DFT results

| Formula | Space group | System | Method | Remark | Result |
|---|---|---|---|---|---|
| tetragonal Ta5Ge3 | I4/mcm, #140 | ε_biax = +3.6% in the (001) plane | PET-MAD-S 1.6 (machine-learned potential) | - | ΔE vs. the undeformed cell 46.83 meV per atom; mean in-plane stress σ∥ (positive = tensile) 12.52 GPa |
| ScInN2 | P4/mmm | - | LAK | doubtful | hole effective mass mh* harmonically averaged over directions 0.559 mₑ |